Computed values

| crystal | symmetry | method | remark | result |
|---|---|---|---|---|
| ordered Sn0.25Ge0.25Si0.5O2 | C2 | DFT (PBEsol) | - | calculated smallest direct gap 3.376 eV |
| Mn3SnAs | R-3m | DFT-LDA | not the ground state; doubtful: it includes the strain energy of another functional's geometry | formation energy 0.55 eV atom⁻¹ |